Simulation summary

PBE+D3(BJ) predicts that monoclinic Hf2P3I3 [Pm] (under biaxial strain of -0.8% in the (001) plane) has a D(E) averaged from about 0.2 eV below to about 0.2 eV above EF of 0.207 states/eV per atom, an E(ε) − E(0) of 0.945 meV/atom and a ⟨σ∥⟩ (tension positive) of -0.663 GPa.
PBE predicts that orthorhombic Pb2TiRuO6 (lead titanium ruthenium oxide) [Pmm2] (under biaxial strain of +0.8% in the (001) plane) (remark: doubtful: the k-mesh, or the interpolation on it, may be too coarse) has a D(E) averaged from about 0.2 eV below to about 0.2 eV above EF of 0.367 states/eV per atom and a spin polarization near the Fermi level of 20.61 %.
PBEsol gives tetragonal intermetallic Ag2PdSn [P4/nmm] a D(E) averaged from about 0.2 eV below to about 0.2 eV above EF of 0.362 states/eV per atom.
r2SCAN gives Pb2TeS [P4/mmm] (remark: doubtful) a D(E) averaged from about 0.2 eV below to about 0.2 eV above EF of 0.311 states/eV per atom and an average Fermi velocity of 6.820 10⁵ m/s.